First-principles data

4H-SiC, (As_Si–Hᵢ) defect complex, in its lowest form at each charge by HSE06 (remark: not checked against measurements) -> relaxation volume (charge 0) 4.4 Å³, slope of the formation energy with tensile biaxial strain in the (001) plane (charge 0) -115 meV/%, slope of the formation energy with tensile strain under uniaxial stress along [100] (charge 0, minimum over orientations) -51 meV/%, slope of the formation energy with tensile strain under uniaxial stress along [100] (charge 0, maximum over orientations) -34 meV/%
SiH₄ adsorbed on δ-Ni₂Si(100) (b < a < c setting) with Ni termination by rev-vdW-DF2 -> shortest bond from adsorbate Si to surface Ni 2.35 Å, shortest bond from adsorbate H to surface Ni 1.52 Å, longest Si-H bond length within the adsorbate 1.79 Å
gallium zinc oxide (amorphous, 1 Ga per 1 Zn), O atom (neighbours Ga at 1.83 Å (which has 3 O), Ga at 1.86 Å (4 O), Zn at 2.18 Å (4 O); 2.8 Å from the defect) at an O vacancy (charge +1; the missing O was bonded to 1 Ga and 2 Zn; nearest metals Zn at 1.7 Å, Ga at 1.9 Å, Zn at 2.1 Å, Ga at 3.1 Å and Ga at 3.4 Å) by r2SCAN (remark: not checked against measurements; a learned potential made the glass; this form is never the stable one in HSE06) -> isotropic ¹⁷O hyperfine coupling -36.1 MHz, principal ¹⁷O hyperfine value (smallest in size) -20.3 MHz, principal ¹⁷O hyperfine value (middle in size) -20.5 MHz, principal ¹⁷O hyperfine value (largest in size) -67.5 MHz
an isolated pair of neutral C and Sc atoms, lowest electronic state found, spin-unrestricted by scalar-relativistic r2SCAN -> expectation value of S² (0.1 Å apart) 3.75, expectation value of S² (0.125 Å apart) 3.75, expectation value of S² (0.15 Å apart) 1.49, expectation value of S² (0.2 Å apart) 3.75, expectation value of S² (0.25 Å apart) 0.75, expectation value of S² (0.3 Å apart) 0.75
N_O in amorphous In-Ga-Zn-O (In:Ga:Zn = 1:4:1), at an O site originally bonded to Ga at 1.81 Å, Ga at 1.93 Å, Ga at 1.94 Å by HSE06 (relaxed in HSE06) (remark: a learned potential made the glass; not checked against measurements, and a related check on crystals missed; one site in one model; includes a lasting rearrangement of the glass) -> reaction energy of filling the O vacancy (negative if favourable) (from ½N2, charge 0 when empty and -1 when filled, Fermi level at the conduction band minimum) -1.13 eV, reaction energy of filling the O vacancy (negative if favourable) (from ½N2, charge +2 when empty and -1 when filled, Fermi level at the conduction band minimum) -2.19 eV
uncovered (111) face of iridium, N atom (in C4H13NSi2; bonded to H and 2 Si, and to Ir of the surface) of reacted SiMe3(NHSiMe3) (split into C4H13NSi2 (on Ir) and 2 × CH3 (on Ir)), coverage 0.98 per nm² by r2SCAN ΔSCF on r2SCAN+rVV10 geometries (remark: not checked against measurements; other products may be lower) -> core-level N 1s binding-energy shift (relative to N bonded to H and 2 Si in gaseous SiMe3(NHSiMe3), after adding the adsorbate-free surface's work function) 0.46 eV, initial-state part of the N 1s shift (relative to N bonded to H and 2 Si in gaseous SiMe3(NHSiMe3), after adding the adsorbate-free surface's work function) 3.19 eV, final-state (screening) part of the N 1s shift (relative to N bonded to H and 2 Si in gaseous SiMe3(NHSiMe3), after adding the adsorbate-free surface's work function) -2.73 eV
Si dangling bond (backed by two Si and one O) with added H near the interface of HfO2/nitrided SiO2 on Si(001), 0.4 Å into the Si from interface 1, the upper (001) face of Si against SiO2 by HISS (remark: one site in one model; a lower structure may be missing; the same calculation in HSE06 missed its lab check) -> binding energy (positive if bound) relative to a free H atom (charge 0 before and after) 3.70 eV, binding energy (positive if bound) relative to a free H atom (Fermi level at the VBM of Si) 3.30 eV, binding energy (positive if bound) relative to a free H atom (Fermi level at mid-gap of Si) 3.70 eV, binding energy (positive if bound) relative to a free H atom (Fermi level at the CBM of Si) 3.70 eV
amorphous In-Ga-Zn oxide (In:Ga:Zn = 5:1:3), In atom (bonded to 6 O at 2.09 to 2.23 Å), defect-free, quenched sample 3 by HSE06 on r2SCAN geometries (remark: such values missed their lab check, which had only other elements; a learned potential made the glass) -> quadrupole coupling C_Q of ¹¹⁵In 161 MHz
12.5 cat.% La-doped tetragonal (P42/nmc) ZrO₂ with charge-compensating vacancies on 3.12% of the oxygen sites and the dopants filling consecutive cation planes perpendicular to the c axis of the polar phase, stress-free, Zr28La4O62 cell by PBEsol (remark: the same calculation in r2SCAN+rVV10 missed its lab check; the tetragonal cell is distorted, and is tetragonal only on average) -> mean static permittivity (at fixed strain) 34.6, lowest principal static permittivity (at fixed strain) 33.0, middle principal static permittivity (at fixed strain) 34.5, highest principal static permittivity (at fixed strain) 36.2
low-density amorphous InGaZnO₄ (5.53 g/cm³), hydroxyl's O at an O vacancy holding two H (charge +2) by LAK ΔSCF on r2SCAN geometries (remark: a learned potential made the glass; without the cell's charged background, about 0.2 eV higher per unit of positive charge; some sites include a lasting rearrangement of the glass) -> core-level O 1s binding-energy shift (relative to its element's mean in the defect-free film, mean over 8 sites) 1.90 eV, core-level O 1s binding-energy shift (relative to its element's mean in the defect-free film, lowest of 8 sites) 1.21 eV, core-level O 1s binding-energy shift (relative to its element's mean in the defect-free film, highest of 8 sites) 2.49 eV
the gas-phase ion-pair formation e⁻ + CH3Br → CH3⁺ + Br⁻ + e⁻ by B2GP-PLYP-D3(BJ)//ωB97X-D3(BJ) (remark: not checked against measurements) -> thermochemical threshold energy at 0 K 9.39 eV
clean (0001) facet of Ru, reaction [C4H9S]* + Ru(C6H6)(chd) → [C4H9S]Ru(C6H6)* + chd (Ru(C6H6)(chd) = (benzene)(1,3-cyclohexadiene)ruthenium) at a full inhibitor layer of butanethiol (bound by BuSH → C4H9S* + ½ H2; 5.7 per nm²), 1.57 nm² cell, gas at 10 Pa by transition-state theory on rev-vdW-DF2//r2SCAN+rVV10 (remark: not checked against measurements; from a constrained structure, not a true saddle; the final products' energy is unknown; with estimated vibrations) -> log10 of the net rate per site in s⁻¹, ignoring competing reactions (150 °C) -80.9, log10 of the net rate per site in s⁻¹, ignoring competing reactions (250 °C) -65.7, log10 of the net rate per site in s⁻¹, ignoring competing reactions (350 °C) -55.3
the gas-phase dissociative electron attachment e⁻ + AsOCl2 → AsOCl + Cl⁻ by CCSD(T)//ωB97X-D3(BJ) (remark: not checked against measurements) -> thermochemical threshold energy at 0 K -2.39 eV
N_O in amorphous In-Ga-Zn-O (In:Ga:Zn = 1:3:2), at an O site originally bonded to Ga at 1.89 Å, Zn at 1.99 Å, Zn at 1.99 Å, Zn at 2.00 Å by HSE06 (remark: a learned potential made the glass; not checked against measurements, and a related check on crystals missed; one site in one model) -> transition level above valence band (+1/-1) 1.79 eV
C₂H₆* on Si-terminated PtSi(011) (setting with b < a < c) by RPBE//rev-vdW-DF2 (remark: the same calculation in rev-vdW-DF2 missed its lab check) -> adsorption energy (negative if bound) 0.14 eV, formation energy (against CH4(g) and H2(g)) 0.96 eV
4H-SiC (P63mc) with a substitutional Ga concentration of 3.0×10²¹/cm³ (6.25% of C lattice sites), periodic array of neutral dopants, site beside 4 Si (hexagonal), at the undoped r2SCAN lattice, site symmetry 3m, no spin-orbit coupling by r2SCAN (remark: not checked against measurements; another form is close in energy, and other methods may prefer it; the valence band edge is ill-defined) -> calculated mean energy of the second-lowest minority-spin impurity band in the gap (above the valence band edge) 0.96 eV, calculated bottom of the second-lowest minority-spin impurity band in the gap (above the valence band edge) 0.49 eV, calculated top of the second-lowest minority-spin impurity band in the gap (above the valence band edge) 2.47 eV, filling of the second-lowest minority-spin impurity band in the gap 88 %, share on Ga of the second-lowest minority-spin impurity band in the gap 33 %, share on Ga's neighbors of the second-lowest minority-spin impurity band in the gap 27 %
hydrogenated amorphous silicon carbonitride (SiCN:H) with 39% H (modelled as Si36N22C28H54), reaction Si-CH3 + H2 → Si-H + CH4 of one molecule with one Si-CH3 bond, at one 1.85 Å bond picked for a low product, with the attacked Si bonded to 2 N and 2 C, and the leaving C to 3 H and 1 Si at angles of 108°, 110° and 114° to the bond by r2SCAN+rVV10 (remark: this method missed its lab check on reaction energies; the glass is a bond-switching model) -> free energy of reaction (each gas at 1 bar, with the by-product removed to the gas, 25 °C) -0.60 eV, free energy of reaction (each gas at 1 bar, with the by-product removed to the gas, 400 °C) -0.69 eV, free energy of reaction (each gas at 1 bar, with the by-product removed to the gas, 900 °C) -0.75 eV
gaseous Ru(NMe2), name: (dimethylamido)ruthenium by ωB97M-V//ωB97X-D3(BJ) (remark: not a one-electron transition, so may not be a spectrum's first strong band) -> Ru 4d share of the orbital emptied by vertical ionization 97 %, root-mean-square radius of the orbital emptied by vertical ionization 1.1 Å
single gas-phase pair of neutral Tc and Pt atoms, lowest electronic state found, relative to the separate atoms by scalar-relativistic ωB97M-V (remark: not checked against measurements; lacks spin-orbit coupling, which matters here) -> interaction energy (1.8 Å apart) 2.230 eV, interaction energy (2 Å apart) -1.658 eV, interaction energy (2.2 Å apart) -2.863 eV
amorphous organosilica (SiCOH) with a quarter of its siloxane linkages replaced by Si-CH₂-Si (represented by Si₃₂C₁₆O₄₈H₃₂), one CH4 molecule, at one cell's bottleneck, in a ring of 8 Si, 2 C and 6 O atoms, centred 1.49 Å from the nearest atom of the undisturbed glass, closest contact H to H 2.07 Å by r2SCAN on r2SCAN+rVV10 geometries (remark: not checked against measurements; the glass is a bond-switching model) -> barrier to permeation (highest point of the easiest path through the glass, relative to the free gas) 1.10 eV, barrier to diffusion (highest point of the easiest path through the glass, relative to the lowest site) 1.15 eV
reaction GaOBr(g) + e⁻ → GaO⁺(g) + Br(g) + 2e⁻ by PBE0-D3(BJ)//ωB97X-D3(BJ) (remark: not checked against measurements) -> thermochemical threshold energy at 0 K 12.90 eV
interstitial O in a stack of monoclinic HfO₂(001) sandwiched between TiN(111) electrodes, 1.3 Å from the electrode's outer plane at interface 2, 6.3×10¹³ per cm² by HSE06 (remark: one site in one model; only its sign was checked against measurements) -> shift of the electron barrier (positive if the effective work function rises) -0.02 eV
amorphous Ga-Zn oxide (Ga:Zn = 5:1), Ga atom (neighbours O at 1.89, 1.89 and 1.91 Å; H at 1.84 Å; nearest metal Ga at 2.63 Å; 1.7 Å from the defect) at an O vacancy holding one H (charge 0; as H on metal; the missing O was bonded to 3 Ga; nearest metals Ga at 1.7 Å, Ga at 1.9 Å, Ga at 2.1 Å, Ga at 3.4 Å and Ga at 3.5 Å) by r2SCAN (remark: a learned potential made the glass; it may ionize in a larger cell; this form is never the stable one in HSE06) -> net s spin on the atom (in its PAW sphere) 0.042 electrons, net p spin on the atom (in its PAW sphere) 0.040 electrons, net d spin on the atom (in its PAW sphere) 0.010 electrons
proton dissociation step [Ga(CH₃N₅)(OH)(H₂O)₄]^2+ <=> [Ga(CH₃N₅)(OH)₂(H₂O)₃]^+ + H^+ in water, ligand, in any protonation state: 5-aminotetrazolate by LC-ωPBE-D3(BJ)/SMD//B3LYP-D4 with no outer waters and a literature proton hydration energy (remark: the same calculation in ωB97M-V/SMD missed its lab check; the method's mean absolute error on like measurements is 4.1 log units) -> pKa at 25 °C 4.0
the gas-phase reaction AlH3(NEtMe2) + NH3 → AlH2(NH2)(NEtMe2) + H2 by PBE0-D3(BJ) -> magnitude of the transition state's imaginary frequency 1113 cm-1, N-H distance in the transition state (breaking bond) 1.406 Å, Al-H distance in the transition state (breaking bond) 1.967 Å, H-H distance in the transition state (forming bond) 0.969 Å, Al-N distance in the transition state (forming bond) 1.936 Å
Mo(110) with 5.4 Cl/nm² on the terrace, etch step *MoCl3 + *Cl → MoCl4(g) (the Mo is an adatom, and takes Cl from the terrace), 1.12 nm² cell by rev-vdW-DF2//r2SCAN+rVV10 (remark: not checked against measurements; the open-shell product is less sure) -> reaction energy (to the separated products) 4.61 eV, desorption energy of the gaseous product (from its lowest adsorbed form found) 5.21 eV
CHCHCHC* → CHCHC* + CH* on Si-terminated Mo₃Si(110) by harmonic transition-state theory on r2SCAN+rVV10//rev-vdW-DF2 (remark: the same calculation in rev-vdW-DF2 missed its lab check on barriers) -> log10 of the forward rate constant in s⁻¹ (200 °C) -1.8, log10 of the forward rate constant in s⁻¹ (300 °C) 0.8, log10 of the forward rate constant in s⁻¹ (400 °C) 2.6, log10 of the backward rate constant in s⁻¹ (300 °C, per site at unit coverages) 1.3
c-In₂O₃, point defect Co_In, charge +1, spin 1/2, on the In site with 6 O at a mean 2.18 Å, about S6 symmetry, nucleus: In with 6 O at 2.14 to 2.23 Å, 6.35 Å from the atom with the most spin, mean of 6 alike by r2SCAN on HSE06 geometries -> quadrupole coupling eQVzz/h of ¹¹⁵In -98.7 MHz, net spin on the atom (in its Voronoi cell) 0.000 electrons
aqueous conversion of [In(NH3)(OH)(H2O)4]²⁺ (octahedral, singlet) to [In(NH3)(OH)(H2O)5]²⁺ (pentagonal bipyramidal, singlet), balanced by liquid water by LC-ωPBE-D3(BJ)/SMD//B3LYP-D4 with no outer waters (remark: not checked against measurements) -> standard Gibbs energy change at 25 °C 19.3 kJ/mol
isolated neutral Co–Co diatomic system, lowest electronic state found, classical scattering by the repulsive part of the potential, by centre-of-mass energy by scalar-relativistic MP2 (remark: not checked against measurements; far from CCSD(T), as second order isn't enough) -> momentum-transfer cross section (at 100 eV) 3.00 Å², momentum-transfer cross section (at 300 eV) 1.91 Å², momentum-transfer cross section (at 1000 eV) 1.05 Å², momentum-transfer cross section (at 3000 eV) 0.559 Å²
wurtzite-structure Al₀.₇₅Sc₀.₂₅N containing 4.17 at.% calcium and 4.17 at.% silicon relative to total cations, stress-free, one quasi-random Al32Sc12Si2Ca2N48 cell, single domain by HSE06 (remark: not checked against measurements) -> elastic constant C11 312 GPa, elastic constant C12 146 GPa, elastic constant C13 126 GPa, elastic constant C33 243 GPa, elastic constant C44 101 GPa
fluorinated anatase TiO2(101), with 10.3 F per nm², 1.16 nm² cell by HSE06-D3(BJ)//r2SCAN+rVV10 -> highest occupied level of the slab (relative to vacuum) -10.48 eV, lowest unoccupied level of the slab (relative to vacuum) -6.35 eV